Computed values

* the gas-phase oxidative addition Ru(dmbd)(CO)2 + CH3CH2I → Ru(C2H5)(dmbd)I(CO)2, dmbd: 2,3-dimethylbutadiene: ωB97X-D3(BJ) zero-point contribution to the reaction enthalpy 5.7 kJ/mol